compound & space group & system & functional & remark & result \\
\hline
chalcopyrite cadmium silicon arsenide & - & Fe$_{\mathrm{Si}}$, x_Fe = 25% & GGA-PBEsol & doubtful: the moment doesn't fit the electron count, so bands are partly filled on this k-mesh & net magnetic moment of the simulation cell (spin only) 2.385 μB; maximum local spin moment 2.010 μB \\
monoclinic S$_3$SnSr$_2$ & C2/c & (001) surface, 11.9 Å thin film & HSEsol & - & calculated bandgap energy 2.6 eV \\
tetragonal AlHf$_4$Ni & P4/mcc & - & GGA-PBEsol & - & mean atomic volume 19 Å³ per atom \\
AlC$_2$Ta$_3$ MAX phase & - & P$_{\mathrm{C}}$, sublattice concentration 1/16 & r²SCAN & - & a 3.111 angstrom; c lattice constant 19.25 angstrom; ⟨d⟩ from the doped site to its 6 NNs 2.357 angstrom; volumetric strain based on volume per atom 1.801 % \\
tetragonal Au$_2$BaGaSi & P4/nmm & V$_{\mathrm{Ba}}^{0}$, 30-atom supercell, elemental reference states & vdW-DF-cx & doubtful: it includes the strain energy of another functional's geometry & ΔE$_f$ 4.4 eV \\
Ga6Al2NP7 & Pm & neutral P vacancy (site 5 of 7), 32-atom cell, from the pure elements & r2SCAN+D4 & - & ΔE$_f$ 3.6 eV \\
orthorhombic HfS$_2$SnTe$_2$ & Imma & Sn$_{\mathrm{Te}}^{0}$, periodic cell with 24 atoms & GGA-PBEsol & - & mean outward displacement of first-shell atoms from the defect site -0.028 angstrom; max. displacement of host atoms 0.491 angstrom \\
orthorhombic Cl$_4$CsCu$_2$Tl & I222 & (010) surface, 7.9 Å thin film & GGA-PBEsol & - & ionization potential 5.7 eV \\
tetragonal IrRu$_5$W$_2$ & I4/mmm & - & LAK & - & electronic density of states near the Fermi level (within about 0.4 eV) 0.734 states/eV per atom \\
CdHg2SeTe2 & I-4m2 & neutral Te vacancy, 30-atom cell & HISS & - & calculated width of the largest electronic gap close to E$_F$ 1.257 eV; calculated ε(lowest unoccupied) − ε(highest occupied) 1.257 eV \\
rhombohedral AsLaSbY & R3m & V$_{\mathrm{Sb}}^{0}$, 28-atom supercell, elemental reference states & PET-OMat-S (machine-learned potential) & - & ΔE$_f$ 2.5 eV \\
zinc-blende ZnSe & F$\bar{4}$3m & Ir$_{\mathrm{Zn}}$, sublattice concentration 1/16 & r²SCAN & - & net magnetic moment of the simulation cell (spin only) 3 μB; maximum local spin moment 1.600 μB \\
Ca4Pd3Sb8 & P-4m2 & Cd substituting for Pd (site 2 of 3), 1 in 6 & DFT-LDA & - & electronic density of states near the Fermi level (within about 0.4 eV) 0.627 states/eV per atom \\
Cs2PbCl2Br2 & I4/mmm & - & HISS+SOC & - & m$_e$* 0.32 m_0 \\
La5FeAg2 & - & (010) film, about 12 Å thick (on the ordered crystal's own axes) & vdW-DF3-opt1 & - & electronic density of states near the Fermi level (within about 0.2 eV) 0.985 states/eV per atom \\
tetragonal Ba$_3$Mg$_2$ & P4/mmm & (101) surface, 4.2 Å thin film & DFT-LDA & - & electronic density of states near the Fermi level (within about 0.2 eV) 1.189 states/eV per atom \\
orthorhombic ClI$_2$Zr & Ama2 & Hf$_{\mathrm{Zr}}$, sublattice concentration 1/8 & rVV10 & - & substitutional energy 0.4 eV \\
tetragonal CdS$_2$Zn & P$\bar{4}$m2 & S$_{\mathrm{i}}^{0}$, 32-atom supercell, elemental reference states & HSE & doubtful: it includes the strain energy of another functional's geometry & ΔE$_f$ 1.9 eV \\
tetragonal Al$_2$Ga$_2$InP$_5$ & I$\bar{4}$m2 & (100) surface, 5.9 Å thin film & GGA-PBEsol & - & calculated bandgap energy 0.1 eV \\
tetragonal Rh$_4$Sc & I4/m & - & GGA-PBEsol & - & electronic density of states near the Fermi level (within about 0.2 eV) 1.016 states/eV per atom; G$_H$ 108.3 GPa; Young's modulus (Voigt–Reuss–Hill average) 278.7 GPa; second-order elastic constant C$_{11}$ 336.1 GPa; second-order elastic constant C$_{12}$ 144.5 GPa; second-order elastic constant C$_{13}$ 169.3 GPa \\
rhombohedral Se$_6$VZr$_2$ & R$\bar{3}$ & - & HISS & - & maximum local spin moment 1.215 μB \\
cubic Cl$_6$Rb$_2$Se & Fm$\bar{3}$m & Cl$_{\mathrm{Se}}^{0}$, periodic cell with 36 atoms & DFT-LDA & - & net magnetic moment of the simulation cell (spin only) 1 μB; maximum local spin moment 0.370 μB \\
rhombohedral Cs$_3$RbS$_8$Sc$_4$ & R3m & - & MACE-MPA-0 (machine-learned potential) & - & G$_H$ 25.63 GPa; Young's modulus (Voigt–Reuss–Hill average) 64.90 GPa; second-order elastic constant C$_{11}$ 79.01 GPa; second-order elastic constant C$_{12}$ 29.44 GPa; second-order elastic constant C$_{13}$ 23.01 GPa; second-order elastic constant C$_{33}$ 109.6 GPa \\
rhombohedral AuBa$_2$IO$_2$ & R$\bar{3}$m & (11$\bar{2}$0) surface, 10.8 Å thin film & r²SCAN & - & ionization potential 3.9 eV \\